First-principles data

r2SCAN run on FeMn3Lu2B4 in P42/mcm finished: magnetic moment = 0.00 μB per atom
r2SCAN run on SnBaCs2F6 in R3 finished: electronic permittivity by r2SCAN = 2.53
r2SCAN+U run on GaFeK2O4 in Pc finished: calculated least direct gap = 3.51 eV
r2SCAN run on rock-salt ZrS in Fm-3m finished: bulk modulus = 141 GPa
r2SCAN run on Be2Os in Pnma finished: formation energy = -0.28 eV per atom
r2SCAN+rVV10 run on ordered Cs1.5Na0.5Pb4O9 in R-3m finished: shear modulus = 17.3 GPa, Young's modulus = 45.7 GPa
r2SCAN run on LiCoO2 in P-1 (remark: the magnetic order is undecided) finished: largest atomic moment = 2.47 μB, magnetisation = 0.36 T, lead of parallel spins over the best other order = 0.0 meV per magnetic atom
r2SCAN+U run on Zn2CoSbO6 in R3 finished: formation energy = -1.53 eV per atom
r2SCAN run on Au2Cs4O in I4/mmm finished: volume = 43.1 Å³ per atom
r2SCAN+rVV10 run on BeNaSb in P63/mmc finished: formation energy = -0.29 eV per atom
r2SCAN+rVV10 run on OsCrKO6 in Imma finished: density = 5.18 g/cm³, cohesive energy = 4.97 eV/atom, states at Fermi level = 0.423 per eV per atom
HSE06 run on HoPbF5 in C2/c finished: formation energy = -3.51 eV per atom